Calculated properties

1. BaVO2H (P4/mmm): PBEsol+DMFT largest lasting moment of a d shell in the paramagnet 1.924 μB, largest instantaneous moment of a d shell 2.215 μB
2. Sc3NiZn2 (P2/m, no. 10): PBEsol+DMFT largest lasting moment of a d shell in the paramagnet 0.068 μB, largest instantaneous moment of a d shell 1.021 μB, mass enhancement of the quasiparticles 1.047
3. cubic perovskite BaMoO3, Cd substituting for Mo, sublattice concentration 1/8: PBEsol+DMFT largest lasting moment of a d shell in the paramagnet 1.318 μB, largest instantaneous moment of a d shell 2.052 μB
4. Mn5Fe2 (C2/c): PBEsol+DMFT largest lasting moment of a d shell in the paramagnet 0.376 μB, largest instantaneous moment of a d shell 2.067 μB, mass enhancement of the quasiparticles 1.485
5. Mg2Rh4AlSi (P4/mmm, no. 123): PBEsol+DMFT largest lasting moment of a d shell in the paramagnet 0.016 μB, largest instantaneous moment of a d shell 1.079 μB, mass enhancement of the quasiparticles 1.084
6. VSn4S3Se7 (P3m1, no. 156), Sb substituting for Sn (site 2 of 4), sublattice concentration 1/12: PBEsol+DMFT largest lasting moment of a d shell in the paramagnet 1.856 μB, largest instantaneous moment of a d shell 2.343 μB
7. CrAl12, (001) thin film, about 8 Å thick, with gallium in place of the outermost aluminum: PBEsol+DMFT largest lasting moment of a d shell in the paramagnet 0.921 μB, largest instantaneous moment of a d shell 2.217 μB, mass enhancement of the quasiparticles 1.330
8. A15 V3Au (Pm-3n), As substituting for Au, 1 in 8: PBEsol+DMFT largest lasting moment of a d shell in the paramagnet 0.555 μB, largest instantaneous moment of a d shell 1.990 μB
9. CaV2O4 (I4_1/amd, no. 141): PBEsol+DMFT largest lasting moment of a d shell in the paramagnet 1.952 μB, largest instantaneous moment of a d shell 2.146 μB
10. nickel stannate (R3c, no. 161): PBEsol+DMFT largest lasting moment of a d shell in the paramagnet 1.880 μB, largest instantaneous moment of a d shell 1.913 μB
11. Fe2TiO5 (C2/c), Mn substituting for Fe, 1 in 8: PBEsol+DMFT largest lasting moment of a d shell in the paramagnet 4.686 μB, largest instantaneous moment of a d shell 4.717 μB
12. NbMoO4 (I-4m2): PBEsol+DMFT largest lasting moment of a d shell in the paramagnet 0.231 μB, largest instantaneous moment of a d shell 1.676 μB